DFT results

Q: What does DFT-PBEsol give for GaB₃As₂Sb₂ [P3m1]?
A: The lattice parameter along the a axis is 3.668 Å, the cell parameter along the c axis is 12.29 Å, the crystal density is 5.747 g/cm^3, the mean NN distance is 2.177 Å, the shortest Ga–X distance (X in the first shell) is 2.358 Å and the longest center-to-vertex distance in the Ga coordination polyhedron is 2.620 Å.

Q: What does DFT-PBE give for Zr5CuPb3 [P63/mcm] (+1% biaxial strain in the (0001) plane)?
A: The lattice parameter along the a axis is 8.872 Å, the cell parameter along the c axis is 5.924 Å, the crystal density is 9.386 g/cm^3, the mean NN distance is 2.876 Å, the shortest Cu–X distance (X in the first shell) is 2.723 Å and the longest center-to-vertex distance in the Cu coordination polyhedron is 2.962 Å.

Task: estimate the DFT-PBE result for Al₃P₂As [Imm2].
Answer: lattice parameter along the a axis 3.948 Å, b-axis lattice constant 11.85 Å, cell parameter along the c axis 5.584 Å, crystal density 2.770 g/cm^3 and mean NN distance 2.400 Å

Q: What does DFT-PBEsol give for NiAl [R-3m]?
A: The lattice parameter along the a axis is 2.701 Å, the cell parameter along the c axis is 11.58 Å, the crystal density is 5.833 g/cm^3, the mean NN distance is 2.482 Å, the shortest Al–X distance (X in the first shell) is 2.482 Å and the longest center-to-vertex distance in the Al coordination polyhedron is 2.701 Å.
When NiAl (Pm-3m) is measured, the density is 5.86 g/cm³.